First-principles data

Compound; Space group; Functional; Result
KLiS; P4/nmm; r2SCAN; bulk modulus B 31 GPa
CaRh2Al2; P4/mbm; r2SCAN; "real dielectric function ε_1(633 nm) -2.1; imaginary relative permittivity (2nk) at 633 nm 15"
GdCoOs; Imma; r2SCAN; "Os–Os nearest-neighbor distance 2.54 Å; Co–Co nearest-neighbor distance 2.64 Å; nearest-neighbour bond length d(Gd–Co) 3.01 Å"
Ti5Nb5P6; Amm2; r2SCAN; N(E_F) 0.59 per eV per atom